MgHgTe2 (No. 122), chlorine dopant on a tellurium site (Cl_{Te}), 1-in-20 replacement | DFT-r2SCAN | calculated largest E_g near the Fermi energy 1.249 eV | calculated HOMO-LUMO gap 0.000 eV
Mg2Pd3Sn (10-10) (No. 164), 7.8 Å thick | PET-OMat-S (machine-learned potential) | surface energy σ 1.01 J/m^2
Be8Se5O3 (No. 8) | DFT-r2SCAN (remark: doubtful: the cell and its end members may not have kept one structure) | E_mix (ref. BeO and BeSe, both P63mc) 326.2 meV per atom
Ag2SnS2Te (100) (No. 36), 12.3 Å thick | GAM (remark: doubtful: it includes the strain energy of another functional's geometry) | surface energy σ 0.16 J/m^2
Rh4Al (110) (No. 87), 12.6 Å thick | DFT-r2SCAN | D(E) averaged from about 0.2 eV below to about 0.2 eV above E_F 1.119 states/eV per atom
Ga2BP3 (No. 156) | WC | calculated min. direct gap 0.829 eV
Cu5GaAl2 (100) (No. 139), 6.3 Å thick | DFT-HSE06 | calculated energy gap 0.00 eV
Sn4GeS5Se5, neutral sulfur vacancy (V_{S}) (site 2 of 5) in a sheet, 30-atom supercell | DFT (LDA) (remark: doubtful) | ionization energy 6.16 eV